First-principles data

Li1 Lu1 Ni1 Si1 (F-43m)
functional: HSE06
me*: 0.47 m₀

ordered Sn0.25Ge0.125Si0.625 (Amm2)
functional: PBEsol
minimum optical phonon frequency ω_min at the Γ point (imaginary modes negative): 51.08 1/cm

Al1 Bi1 Ga1 N1 (Pmn2_1), in the GaAlNSb lattice
functional: LDA
computed band gap: 0.00 eV

Al2 B1 C1 Nb4 (P312)
functional: PBEsol
ΔEf: -0.54 eV/atom

Fe1 Pd1 Pt6 (Pmm2)
functional: EAM (force field)
cell volume per atom: 14.6 Å^3/atom

K1 La1 O6 Sn1 Zr1 (I-4), biaxial ε∥ = +1%, (110) plane
functional: CHGNet 0.3.0 (machine-learned potential)
cell volume per atom: 14.2 Å^3/atom

Fe3Se (Cmcm)
functional: PBEsol+DMFT
computed band gap: 0.00 eV

Al2 Ga2 In1 P5 (C222)
functional: SevenNet-l3i5 (machine-learned potential)
ΔEf: -0.47 eV/atom

Ba2Ca4TiO8 (I4/mmm), on the lattice of Ba2Sr4TiO8
functional: HSE06
photon energy at which the absorption coefficient reaches 10 μm⁻¹: 4.643 eV
reflectance R at λ = 589 nm: 10.04 %
n(589 nm): 1.928
extinction coefficient at 589 nm: 0.000
n(193 nm): 2.066
extinction coefficient at 193 nm: 0.525

Ag1 K5 O2 Po1 (P4/mmm)
functional: HSE06
computed band gap: 2.39 eV

Pb2H2Cl4 (P21/c)
functional: OFR2
reciprocal of the direction-averaged inverse hole effective mass: 1.227 m₀

H1 I3 (P2_1/m)
functional: PET-MAD-S 1.6+D3(BJ) (machine-learned potential)
remark: without LO-TO splitting
ω_max(Γ): 2209 1/cm

As1 C1 Cr4 Zn2 (P-3m1)
functional: TM
density of states within about 0.2 eV of the Fermi energy: 0.895 states/eV per atom
spin polarization near EF: 7.65 %
largest local spin magnetic moment μ_spin: 0.550 Bohr magnetons

C52H62Si2 (P-1), pressurized to 3 GPa
functional: rVV10
remark: doubtful: the cell isn't fully relaxed
minimum optical phonon frequency ω_min at the Γ point (imaginary modes negative): 26.18 1/cm

Pt3 Se6 Te2 V1 (P3m1), uniaxial [11-20] strain of -1%
functional: SCAN+rVV10
magnetic moment: 0.14 μB/atom

ordered AlP0.8Sb0.2 (R3m)
functional: PBEsol
ΔEf: -0.43 eV/atom

YC12 (Fm-3m), on the lattice of YB12
functional: PBEsol
density of states within about 0.4 eV of the Fermi energy: 0.349 states/eV per atom

BaBiSe2F (P4/nmm), +1% uniaxial strain along [110]
functional: AM05
me*: 0.15 m₀

TaNiGa (Cmcm)
functional: r2SCAN
computed band gap: 0.00 eV

Cu1 Pd2 Pt1 (P4/mmm)
functional: HSE06
cell volume per atom: 14.3 Å^3/atom

ScAgZn4 (P63mc)
functional: PET-OMAD-S (machine-learned potential)
ΔEf: -0.23 eV/atom

Al4 Co2 Pt1 (Imm2)
functional: r2SCAN
Debye temperature from elastic constants: 423.9 K

Al3 O14 Ta2 Y3 (C2)
functional: HSE06
computed band gap: 5.04 eV

Sb4 Te3 (R-3m)
functional: r²SCAN+D4
cell volume per atom: 32.4 Å^3/atom

MnFePtNi9 (P4mm), -3.6% biaxial strain in the (001) plane
functional: SevenNet-l3i5 (machine-learned potential)
cell volume per atom: 11.0 Å^3/atom

Ag1 Ca2 Cu1 Mn1 O2 S2 (I-4m2)
functional: HSE06
magnetic moment: 0.52 μB/atom

ordered Mg0.25Hg0.75Te (P-4m2)
functional: TASK
reciprocal of the direction-averaged inverse hole effective mass: 0.149 m₀

C4 Cl3 Co1 O4 Si1 (R3)
functional: r²SCAN+D3(BJ)
me*: 6.62 m₀

As1 B3 P2 (Pmm2), pressurized to 16 GPa
functional: GW (G₀W₀@PBE)
computed band gap: 1.62 eV

Pd1 Sc1 Sn1 (P-62m), +2% [0001] uniaxial strain, lateral dimensions fixed
functional: r2SCAN
mean nearest-neighbour (NN) spacing: 2.819 angstrom
shortest Pd–neighbor distance in the first coordination shell: 2.750 angstrom
longest Pd bond length in the first coordination shell: 2.956 angstrom

F6 K1 Sb1 (R-3)
functional: BLYP+U
minimum optical phonon frequency ω_min at the Γ point (imaginary modes negative): 29.82 1/cm

Cd3 Se3 Te1 Zn1 (Pm)
functional: r2SCAN
me*: 0.10 m₀